compound	space group	case	functional	optical reflectance for 589 nm light [%]	589 nm refractive index	optical extinction coefficient at a wavelength of 589 nm	193 nm refractive index	optical extinction coefficient at a wavelength of 193 nm
CrMoAs4	P-3m1	2/2 superlattice	LAK	46.40	4.466	1.857	1.365	2.483
ScTiGe	P4/nmm	-	r2SCAN	50.19	3.738	2.751	1.849	2.352
TaNb2WGa2	P4mm	2/2 superlattice	PBEsol	50.86	3.762	2.818	1.697	2.810
MnNiS2	P-4m2	-	optPBE-vdW	43.18	2.873	2.286	1.458	1.415